Calculated properties

HSE06 gives Cr replacing Al (CrAl) in 2H-AlN (charge +2, spin 1/2, about Cs symmetry, nucleus: Al with 4 N at 1.86 to 1.99 Å, 3.11 Å from the atom with the most spin, mean of 4 alike) (remark: the isotropic part lacks core polarization) a ²⁷Al isotropic hyperfine coupling constant of 12.8 MHz and a b(²⁷Al) = (A∥ − A_iso)/2 of 1.40 MHz.
r²SCAN predicts that interstitially incorporated Sb in amorphous Hf41Si11N48 (largest-void insertion with ionic relaxation, mean of the per-site values) (remark: a learned potential made the glass) has a QTAIM charge of Sb at the saddle point of the hop with the smallest migration barrier of -0.81 e, a Bader volume of Sb at the saddle point of the lowest-barrier hop of 32.3 Å3, a Sb magnetic moment at the saddle point of the easiest hop of 0 Bohr magnetons and a d_min(Sb–X), X = any atom, at the lowest-energy-barrier saddle point of 2.51 Å.
ωB97M-V//ωB97X-D3(BJ) predicts that the homogeneous gas-phase protolytic reaction between SiF3CH3 and HF producing SiF4 and CH4 (remark: this method missed its lab check on activation energies) has an enthalpy of activation at 298 K (singlet pathway, from separated reactants) of 142.3 kJ mol⁻¹.
r²SCAN gives an O atom (bonded to 3 Ga at 1.84 to 1.96 Å) in amorphous GaZnO_x (Ga/Zn = 2/1) (quenched structure 8, no defects) (remark: such values missed their lab check; a learned potential made the glass) a nuclear quadrupole coupling constant C_Q of ¹⁷O of 4.73 MHz and an asymmetry ηQ of the quadrupole coupling tensor of 0.65.
PBEsol on HSE06 geometries predicts that the Mg–vacancy complex (MgAl–VAl) in θ-Al2O3 (charge -1, spin 3/2, on the Al site with 4 O at a mean 1.77 Å and the Al site with 6 O at a mean 1.93 Å, about Cs symmetry, nucleus: Mg with 6 O at 1.99 to 2.15 Å, part of the defect, 3.56 Å from the atom with the most spin) (remark: the ground state is unsure) has a ²⁵Mg nuclear quadrupole coupling constant of -4.25 MHz and a Voronoi spin population of the atom of 0.000 electrons.
a mean-field microkinetic model on rev-vdW-DF2 (worse than guessing on published processes) predicts that thermal ALD of RuAl on Al/Ru-terminated RuAl(110) from Ru(tmm)(CO)3, then Al(C2H5)3 (doses: 10 Pa for 2 s then 100 Pa for 10 s, with 5 s purges, tmm: trimethylenemethane) (remark: this model missed its lab check; the model has no sink for the precursor's carbon, so any that stays limits growth; no growth of RuAl, with solid C favoured; that may be false, as this functional puts deposition too far uphill) has a net Al deposition per ALD cycle at 100 °C of 0.013 atoms/nm², a net Ru deposition per ALD cycle at 100 °C of 0.00 atoms/nm², a net Al deposition per ALD cycle at 300 °C of 0.016 atoms/nm², a net Ru deposition per ALD cycle at 300 °C of 0.00 atoms/nm², a net Al deposition per ALD cycle at 400 °C of 0.00 atoms/nm² and a net Ru deposition per ALD cycle at 400 °C of 0.00 atoms/nm².
HSE06 on r2SCAN geometries predicts that a Zn atom (bonded to 4 O; 3.56 Å from the defect) at an O vacancy holding one H (charge -1; as H on metal; the missing O was bonded to 2 In and 1 Ga; nearest metals Ga at 1.7 Å, In at 1.8 Å, In at 2.2 Å, Ga at 3.1 Å and Ga at 3.4 Å) in amorphous In-Ga-Zn oxide (In:Ga:Zn = 3:2:1) (remark: such values missed their lab check; a learned potential made the glass; it may ionize in a larger cell; metals trap two of the electrons, and in HSE06 such forms are almost never as stable as charge +1) has a ⁶⁷Zn quadrupolar coupling constant C_Q of 24.9 MHz.
binary-encounter-Bethe (BEB) theory on G0W0 levels//ωB97X-D3(BJ) gives gaseous Rh(EtCp)(CO)2 (name: dicarbonyl(ethylcyclopentadienyl)rhodium) (remark: not checked against measurements) a total electron-impact ionization cross section at the peak of 29.9 Å² and a peak position of the electron-impact ionization cross section of 78 eV.
r²SCAN predicts that Sn_W substitutional defect in amorphous WSi2 (arithmetic mean over sites) (remark: not checked against measurements; a learned potential made the glass) has a substitutional defect formation energy (bulk Sn and bulk W reservoirs) of 2.64 eV.
r2SCAN+rVV10 predicts that the band of the rock of CH3 bonded to Ru and Si (the 3rd highest in wavenumber of 3 such; 2 modes per cell) at the reacting site before the step SiMe3* → SiMe2* + Me* (earlier: SiMe3(NMe2) dissociates at its bond to NMe2) on bare Ru(0001) (1.0 nm² cell) (remark: not checked against measurements) has an integrated IR absorption intensity per cell, polarised along the surface normal of 0.0 km/mol.
r²SCAN predicts that an O atom (bonded to 2 In and 1 Zn; to 3 In and 1 Zn without the defect; 3.92 Å from the defect) at an O vacancy (charge +2; the missing O was bonded to 2 In and 1 Ga; nearest metals In at 2.0 Å, Ga at 2.1 Å, Ga at 2.5 Å, In at 2.7 Å and Ga at 3.3 Å) in amorphous InGaZnO4 quenched at 3 K/ps (remark: not checked against measurements; a learned potential made the glass; without the cell's charged background, about 0.2 eV higher per unit of positive charge; with the core hole its sign may differ) has an initial-state O 1s core-level shift (CLS) from the mean O binding energy in the defect-free film of -0.40 eV and an initial-state ΔBE(O 1s) vs. the same atom without the defect of 0.22 eV.
harmonic transition-state theory on rev-vdW-DF2 gives chlorine transfer to the surface (SiHCl3* → SiHCl2* + Cl*) on tetragonal MoSi2(112) with Si termination and an initial Si adatom density of 16.9 nm⁻² (1.24 nm² of surface per periodic cell) (remark: this method missed its lab check on clean surfaces' barriers; the surface itself rearranges; the layer rearranges into a lower form than its reference; the layer has a lower arrangement that the search missed; counts from the reactant's rearranged layer; the top may be too high, as its layer is in a higher form than the reactant's) a log10 of the forward rate constant in s⁻¹ at 200 °C of 6.1, a log10 of the forward rate constant in s⁻¹ at 300 °C of 7.1 and a log10 of the forward rate constant in s⁻¹ at 400 °C of 7.9.
DD-PBE0 on HSE06 geometries predicts that the Al–Ti complex (AlSi–TiSi) in beta-Si3N4 (charge 0, spin 1/2, about C1 symmetry, nucleus: Ti with 4 N at 1.83 to 1.89 Å, part of the defect, 4.48 Å from the atom with the most spin) has a Voronoi spin population of the atom of -0.001 electrons.
r2SCAN on HSE06 geometries predicts that F on C's site next to Ge on Si's site in 4H-SiC (P63mc) (4H polytype, charge 0, spin 1/2, on the hexagonal site of Si and the quasi-cubic site of C, about C1 symmetry, nucleus: Si with 3 C at 1.83 to 1.85 Å and 1 Si at 2.65 Å, with the most spin) has a Voronoi spin population of the atom of 0.368 electrons.
rev-vdW-DF2 gives CCHCH2CHC on the (111) surface of platinum (remark: this method missed its lab check) a reaction energy of formation from gaseous CH4 and gaseous H2 of 4.37 eV.
dielectric-dependent r2SCAN hybrid on r2SCAN geometries gives undissociated screw dislocation with interstitial Li at its core, in cubic InP (No. 216) (Burgers vector 1/2⟨110⟩, line along ⟨110⟩, core structure: glide set, reconstructed with a double period, one defect per 16.7 Å of line) (remark: the same calculation in r2SCAN missed its lab check in Si) a binding energy to the dislocation in charge state +1 (positive = attractive) of 0.27 eV.
binary-encounter-Bethe (BEB) theory on G0W0 levels//ωB97X-D3(BJ) gives gaseous Hf(OMe)4(AsH3) (name: (arsine)tetramethoxohafnium) (remark: not checked against measurements) a total electron-impact ionization cross section at the peak of 29.9 Å² and a peak position of the electron-impact ionization cross section of 76 eV.
DD-r2SCAN + one-dimensional multiphonon theory with HSE06 coupling predicts that Pb replacing Ga (PbGa) in beta-Ga2O3 (gallium site having 6 oxygen neighbours, mean distance 2.00 Å, excess of spin-up over spin-down worth 1 μB at charge 0 and 0 μB at charge -1) (remark: one charge is never the lowest (negative U); such values missed their lab check badly, and real capture can be far faster) has a direct multiphonon electron capture cross-section at room temperature, charge state 0 of 7.7e-14 cm².
PBEsol gives the band of the bend of OH bonded to In (mixed with the torsion of OH bonded to Si; the higher in wavenumber of 2 such; one mode per cell) at the reacting site after the step In-O-H* + HfCl4 → In-O-HfCl3* + HCl (earlier: InMe3 binds at O-H and loses Me as CH4, then H2O replaces the grafted group's Me with OH, releasing CH4 (twice)) on α-cristobalite SiO2(101) slab bearing 4.9 single silanols (≡Si-OH) per square nanometer of surface (cell covering 1.6 square nanometres) (remark: not checked against measurements; another conformer than in r2SCAN+rVV10; the product may have lower forms) an integrated IR absorption intensity per cell, polarised along the surface normal of 0.0 km/mol.
ωB97X-D3(BJ) predicts that the pre-reactive complex for gas-phase ligand exchange between SnH(CH3)3 and BH3 to form SnH2(CH3)2 and BH2CH3 (calculated as a singlet) has a d(Sn–C) for the bond broken by the reaction of 2.12 Å, a bond order (Mayer) of the Sn–C bond broken on going from reactants to products of 1.09, a d(B–H) for the bond broken by the reaction of 1.23 Å, a bond order (Mayer) of the B–H bond broken on going from reactants to products of 0.77, a r_Sn–H (bond formed during the reaction) of 2.22 Å and a Mayer bond order of the new Sn–H bond made by the reaction of 0.18.
r2SCAN on HSE06 geometries gives the Al–Ca complex (AlY–CaY) in cubic Y2O3 (charge 0, spin 1/2, on the Y site with 6 O at a mean 2.28 Å and the Y site with 6 O at a mean 2.28 Å, about C1 symmetry, nucleus: Ca with 6 O at 2.33 to 2.55 Å, part of the defect, 2.37 Å from the atom with the most spin) (remark: a lower, rearranged state exists; the isotropic part lacks core polarization) an A_iso(⁴³Ca) of 2.82 MHz and an anisotropic ⁴³Ca hyperfine constant b (A∥ = a + 2b) of -0.12 MHz.
BEEF-vdW on rev-vdW-DF2 geometries predicts that an ordered monolayer of the aminosilane C22H49NSi (O-H* + R-SiMe2(NMe2) → O-SiMe2R* + HNMe2, R = octadecyl) on hydroxylated wurtzite ZnO(0001), with 5.6 bridging OH per nm² (coverage 2.22 molecules nm⁻², 2 per surface cell) (remark: not checked against measurements; the polar slab has an unscreened field) has an average reaction energy per adsorbate (uncoated surface and gas as reference, negative = favourable) of -1.85 eV.
r2SCAN+rVV10//rev-vdW-DF2 gives the surface reaction CoH(PF3)4_ads → CoH(PF3)3_ads + PF3_ads over Co(0001) (remark: the same calculation in rev-vdW-DF2 missed its lab check; it probably has a faster way to split; the saddle is mainly another motion than the bond's breaking) an activation barrier relative to the adsorbed reactant of 0.53 eV and an Ea,app (from the gas-phase reactant) of -0.23 eV.
harmonic transition-state theory on RPBE//rev-vdW-DF2 gives the dissociation of adsorbed SiH2I2 into adsorbed SiHI2 and H on the Si-terminated C54-TiSi2(111) surface precovered with 3.7 N(CH3)2/nm² (1.36 nm² of surface per periodic cell) (remark: the layer rearranges into a higher form than its reference, and a lower one may exist) a common logarithm of the rate constant of the back reaction in s⁻¹ per site, at 300 °C and unit coverages of 8.5.
RPBE//rev-vdW-DF2 gives cyclo[CH(SiCl3)CHCHCHCH]* → cyclo[CH(SiCl2)CHCHCHCH]* + Cl* on the Si-terminated ZrSi2(021) surface (axes c < a < b) (remark: DFT didn't follow the whole path) an activation barrier relative to the adsorbed reactant of 1.61 eV and an Ea,app (from the gas-phase reactant) of 1.62 eV.
binary-encounter-Bethe (BEB) theory on G0W0 levels//ωB97X-D3(BJ) predicts that gaseous BH2Ph (name: phenylborane) (remark: this method missed its lab check) has a total electron-impact ionization cross section at the peak of 16.6 Å².
r²SCAN predicts that an O atom (bonded to 1 Ga and 3 Zn at 1.90 to 2.25 Å) in amorphous In-Ga-Zn oxide (In:Ga:Zn = 1:1:4) (defect-free, quenched sample 5) (remark: such values missed their lab check; a learned potential made the glass; the sign means little, as η is near 1) has a nuclear quadrupole coupling constant C_Q of ¹⁷O of -2.91 MHz and an asymmetry ηQ of the quadrupole coupling tensor of 0.98.
r2SCAN molecular dynamics gives the recoil ejection of HfCl3 from the surface of amorphous HfO2 with 6.7 OH per nm², then modified (added HCl: 5.0 per nm²) (HfCl3 with its shared ligands kicked outward normal to the surface, its Hf bonded to 4 surface O atoms and its Cl atoms making 1 bonds to surface Hf, Hf 1.85 Å under the uppermost atom, 1.19 nm², 0 K) (remark: not checked against measurements; may be off, as the trajectory didn't conserve energy well; a learned potential made the glass; the threshold for a recoil of one of its atoms alone could be quite different) a threshold energy for recoil ejection of Hf in the form of HfCl3(OH) of 7.93 eV.
TASK gives substitutional C at the O site with added H near the interface between amorphous Al2O3 and bixbyite In2O3(001) (at a depth of 0.4 Å in amorphous Al2O3 from interface 1) (remark: one site in one model; a metastable level in HSE06; the defect moves or rebonds away from this site; includes a wider rearrangement of the stack; the same calculation in HSE06 missed its lab check) a +4/+3 transition level above the VBM of bixbyite In2O3 of 1.28 eV.
r²SCAN gives N on O's site in rutile SnO2 (P42/mnm) (net spin 2 μB at charge +3 and 1 μB at charge +2) (remark: it has rearranged away from the named sites; one charge is never the lowest (negative U); one charge would lose its carrier to a band; such values missed their lab check) an energy of the effective phonon mode at charge +3, 1D configuration coordinate for the +3/+2 transition of 30 meV, an energy released on relaxing charge state +2 from the equilibrium geometry of charge state +3 to its own of 1.45 eV, a Huang–Rhys factor in charge state +2, starting from the geometry of charge state +3 of 40 and an energy of the effective phonon mode at charge +2, 1D configuration coordinate for the +3/+2 transition of 32 meV.
HSE06 gives Fe replacing Ti (FeTi) in anatase TiO2 (M_tot = 5 μ_B at q = -1, M_tot = 4 μ_B at q = -2) (remark: from an extrapolated curve; such values missed their lab check) an energy released on relaxing charge state -2 from the equilibrium geometry of charge state -1 to its own of 0.58 eV and a Huang–Rhys factor in charge state -2, starting from the geometry of charge state -1 of 8.0.
rev-vdW-DF2 predicts that RhCl adsorbed on the CH-precovered (7.9 nm⁻²), Al/Rh-terminated RhAl(110) surface (1.01 nm² of surface per periodic cell) (remark: this method missed its lab check on clean surfaces; the surface itself rearranges; the search may have missed a lower arrangement of the layer) has a formation energy, ΔE_form, using solid Rh, HCl gas and H2 gas as references of -1.19 eV and an E_ads − E_ads(clean surface), positive if weaker of -1.04 eV.